| Compound | Space group | Theory | Calculated least direct gap [eV] |
|---|---|---|---|
| BrF3 | Cmc21, #36 | hybrid DFT (HSE06) | 4.38 |